[HISS] C on O's site with added H near the interface of amorphous SiO2 on β-Ga2O3(-201), interface 1, 3.2 Å deep in β-Ga2O3 (remark: one site in one model; shallow levels aren't counted; the passivant doesn't stay bonded at the defect; includes a wider rearrangement of the stack; its depth differs with its charge): most stable charge state q with Fermi level at the valence-band maximum of β-Ga2O3 = 7 e, preferred charge state for Fermi level at CBM (β-Ga2O3) = -1 e
[r2SCAN] interstitial O near the interface of amorphous Al2O3 on β-Ga2O3(-201), 3.1 Å into the amorphous Al2O3 from interface 1, bonded to 2 Al + 1 O at charge +2, bonded to 3 Al at charge -2 (remark: one site in one model; shallow levels aren't counted; its depth differs with its charge): most stable charge state q with Fermi level at the valence-band maximum of β-Ga2O3 = 2 e, preferred charge state for Fermi level at CBM (β-Ga2O3) = -2 e